First-principles data

Calculations on Li1 Rh1 Sn1 Ti1 (#216) with r2SCAN meta-GGA (remark: doubtful) yield a hole mass (harmonic mean over directions) of 0.921 m_e.

With r²SCAN+SOC, we obtain for WV3C4 (Amm2) a density of states within about 0.2 eV of the Fermi level of 0.709 states/eV per atom.

Calculations on C3 Ta5 Ti1 (#146) with DFT-LDA (remark: doubtful: it includes the strain energy of another functional's geometry) yield an energy of formation of -0.64 eV per atom.

Calculations on B2 F8 Ta1 (#12) with r²SCAN+rVV10 (remark: without LO-TO splitting) yield a top optical phonon of 1272 cm⁻¹.